Crystal & Space group & Case & Theory & Remark & Binding energy of the solute–vacancy pair (positive values mean binding) [eV] \\
\hline
ruthenium monosilicide & Pm-3m & vacancy-assisted Ag migration, replacing silicon, with a silicon-site vacancy as its partner & RPBE on r2SCAN geometries & not checked against measurements; may not be converged with the cell's size & -0.19 \\